1. Sc3Se2S (1 0 0) surface [Immm], 9.4 Å thin film: SevenNet-0 (machine-learned potential) specific surface energy 0.80 J/m2
2. TcKRb2O4 (1 0 0) surface [I-4], 12.7 Å thin film: GGA-PBEsol specific surface energy 0.22 J/m2
3. Fe6AlSi5 [Immm], (001) surface, 5.8 Å film: GGA-PBEsol specific surface energy 2.35 J/m2
4. scandium niobate (1 1 0) surface [C2/c], 9.0 Å thin film: r²SCAN specific surface energy 1.04 J/m2
5. Ti3Au4Al [I4/mmm], (100) surface, 4.4 Å film: PET-OMat-S (machine-learned potential) specific surface energy 1.32 J/m2
6. BaIr4Ge6 [I-42m], (001) surface, 9.0 Å film: GGA-PBEsol specific surface energy 1.15 J/m2
7. AlCoTi (0 0 1) surface [Cmcm], 6.0 Å thin film: GGA-PBEsol specific surface energy 2.17 J/m2
8. lithium hexafluorozirconate (10-11) surface [P-31m], 9.5 Å thin film: r²SCAN specific surface energy 0.47 J/m2